DFT results

compound, system, functional, remark, result
layer of atomic F on the Rh(111) surface, F at a coverage of 10.6 × 10¹⁸ atoms m⁻², r2SCAN+rVV10 on rescaled rev-vdW-DF2 geometries, the same calculation in rev-vdW-DF2 missed its lab check on pure metals; the slab may have a lower magnetic state, "mean adsorption energy per F atom (F taken from gaseous HF minus ½ H2, negative if exothermic) 0.16 eV"
the gas-phase reaction CHCF → CHC + F, -, a collision-limit estimate on ωB97M-V//PBE0-D3(BJ) with Lindemann falloff, not checked against measurements, "lg(k_upper / s⁻¹) at 300 °C, 100 Pa of N2 -36.9"
clean W(110), "reaction PhSH → SPh* + H* (by S-H scission; PhSH = benzenethiol), cell footprint 1.13 nm², gas pressure set to 10 Pa", transition-state theory on optB88-vdW//r2SCAN+rVV10, r2SCAN+rVV10 missed its lab check on sticking probabilities; an upper limit; no saddle was found, "log10 of the net turnover frequency in s⁻¹ at 150 °C, neglecting competing reactions 4.4; log10 of the net turnover frequency in s⁻¹ at 250 °C, neglecting competing reactions 4.3; log10 of the net turnover frequency in s⁻¹ at 350 °C, neglecting competing reactions 4.3; log10 of the net turnover frequency in s⁻¹ at 450 °C, neglecting competing reactions 4.3"
tetragonal KNbO3(001) thin film (space group P4mm) with platinum (001) top and bottom electrodes shorted together, "17 cation planes thick, ending in KO, fcc Pt strained to fit the film, abrupt single-domain model", r2SCAN+rVV10, the same calculation in HSE06 missed its lab check, Schottky barrier for electrons ΦBn (P away from the contact) 1.28 eV; electron barrier height for polarization directed toward the interface 0.41 eV; p-type Schottky barrier with polarisation pointing away from the interface 0.70 eV; hole injection barrier at the electrode to which the polarization points 1.57 eV
isolated slab with 5 metal-atom layers built from bulk P21/c HfO2 in the (-111) orientation, with 1 adsorbed NH3 per face in a 44 Å² surface unit cell, one-shot HSE06 on r2SCAN+rVV10 orbitals and geometries, not checked against measurements; sensitive to the arrangement of H; the k-mesh can miss a band edge, IP (average of both sides) 6.22 eV; electron affinity averaged over both surfaces 0.69 eV; theoretical band gap Eg (counting any surface states) 5.52 eV
dissociation of gas-phase MoOCl3⁺ into MoOCl2⁺ and Cl, -, ωB97M-V//ωB97X-D3(BJ), not checked against measurements, fragmentation energy at 0 K 3.71 eV
isolated slab with 3 metal-atom layers built from bulk P21/c ZrO2 in the (100) orientation, zero adsorbate coverage, one-shot HSE06 on r2SCAN+rVV10 orbitals and geometries, not checked against measurements; the k-mesh can miss a band edge, "electron affinity (EA) from the bulk conduction band minimum, higher-vacuum-level face 3.35 eV; EA (bulk band edge, lower-vacuum-level surface) 2.17 eV"
"fluorinated α-Al2O3(0001), with 15.3 F per nm²", "ligand transfer F* + Al(CH3)3 → CH3* + AlF(CH3)2, which hands CH3 to a top Al atom (originally bonded to 3 O and 3 F), 1.37 nm² cell", transition-state theory on ωB97M-V//r2SCAN+rVV10, r2SCAN+rVV10 missed its lab check on barriers; a surface atom is also pulled from its site; the products lie above the transition state, "log10 k (k in s⁻¹) at 150 °C, starting from the adsorbed state -3.5; log10 k (k in s⁻¹) at 250 °C, starting from the adsorbed state -0.3; log10 k (k in s⁻¹) at 350 °C, starting from the adsorbed state 1.8"
gas-phase dissociative ionization e⁻ + MoCl4(PMe3)2 → MoCl3(PMe3)2 + Cl⁺ + 2 e⁻, -, B2GP-PLYP-D3(BJ)//ωB97X-D3(BJ), not checked against measurements, reaction threshold energy from thermochemistry at 0 K 16.20 eV
monoanion [Co(SO4)(OH)(H2O)4]⁻ in water solution, "octahedral, quartet, ligand bound by 1 sulfuryl O; ligand, in any protonation state: sulfate", B3LYP-D4/C-PCM with no outer waters, -, highest harmonic vibrational frequency 3834 1/cm
Cu(111)-supported In2 cluster, energetically preferred flat adsorption geometry, r2SCAN+rVV10, -, minimum In–In distance within the cluster 3.20 Å; shortest distance to a surface Cu atom 2.64 Å; Q_Bader of the cluster 0.63 e; net Hirshfeld spin moment of the cluster 0.0 μ_B; energy to detach the cluster from the support with its shape held frozen (positive if bound) 4.47 eV
amorphous In-Ga-Zn oxide (In:Ga:Zn = 3:2:1), "O atom (bonded to 3 In and 1 Zn at 2.09 to 2.22 Å), defect-free, quenched sample 1", HSE06 on r2SCAN geometries, such values missed their lab check; a learned potential made the glass, ¹⁷O quadrupole coupling constant (C_Q) 3.83 MHz
underdense amorphous InGaZnO4 of density 4.75 g/cm³, "In atom (neighbours O at 2.09, 2.09, 2.14, 2.15 and 2.20 Å; nearest metal Ga at 2.79 Å; 4.57 Å from the defect) at an O vacancy (charge +1; the missing O was bonded to 1 In and 2 Ga; nearest metals Ga at 1.9 Å, In at 2.2 Å, Ga at 2.6 Å, Zn at 3.2 Å and Zn at 3.3 Å)", DFT (r2SCAN), not checked against measurements; a learned potential made the glass; this method's Ga and In couplings were 30 to 70% too small in two measured radicals; the isotropic part lacks core polarization; this form is never the stable one in HSE06, a_iso(¹¹⁵In) 148 MHz; smallest-magnitude eigenvalue of the In-115 hyperfine matrix 145 MHz; ¹¹⁵In hyperfine coupling tensor principal component (intermediate in magnitude) 145 MHz; principal hyperfine parameter Aii of ¹¹⁵In (largest in magnitude) 154 MHz
clean TiN (100) facet, "reaction Ru(chd)(CO)3 → Ru(chd)(CO)2* + CO* (Ru(chd)(CO)3 = tricarbonyl(1,3-cyclohexadiene)ruthenium) at a full inhibitor layer of butanal (bound by butanal → C4H7O* + ½ H2; 5.6 per nm²), A = 1.78 nm² per cell", rev-vdW-DF2//r2SCAN+rVV10, "not checked against measurements; a structure isn't fully relaxed; from a constrained structure, not a true saddle", "transition-state energy relative to the separated reactants 5.10 eV; change in transition-state energy due to the inhibitor (inhibited − uninhibited, most favorable site on each) 5.56 eV"
the reaction C2H6* → 2 CH3* on Hf/N-terminated HfN(100), -, rev-vdW-DF2, the program warned about an electronic state, transition-state C–C bond length for the bond being broken 2.06 Å; magnitude of the imaginary frequency at the transition state in the rigid-slab approximation 584 1/cm; Bader charge on the adsorbate in the transition state (net) -0.56 e; zero-point energy correction to the forward activation energy -0.18 eV
clean (110)-oriented NiAl surface, "surface Ni atom (bonded to 6 Al and 3 Ni, and to Cl of the adsorbate; 0.2 Å below the adsorbate-free surface's top heavy atom) beside reacted SOCl2 (split into OS (on Al and Ni) and 2 × Cl (on Al and Ni)), areal coverage of 1.08 per square nanometer", r2SCAN ΔSCF on r2SCAN+rVV10 geometries, "its lab check passed, but had no case like this; other products may be lower", "Ni 2p3/2 binding energy (referenced to the Fermi level, calibrated to one measured line) 852.46 eV; Ni 2p3/2 core-level shift with respect to the substrate line -0.41 eV; initial-state part of BE(Ni 2p3/2) − BE(substrate Ni 2p3/2) -0.36 eV; final-state relaxation term in BE(Ni 2p3/2) − BE(substrate Ni 2p3/2) -0.05 eV"